First-principles data

baddeleyite (zirconium dioxide), C(O) defect, charge +1, spin 1/2, on the O site with 3 Zr at a mean 2.09 Å, about C1 symmetry, nucleus: Zr with 6 O at 2.08 to 2.26 Å and 1 C at 2.29 Å, 2.29 Å from the atom with the most spin
functional: PBEsol on HSE06 geometries
remark: this charge is never the stable one; the isotropic part is numerically unsure by about 3 MHz; the isotropic part lacks core polarization
a_iso(⁹¹Zr): -9.64 MHz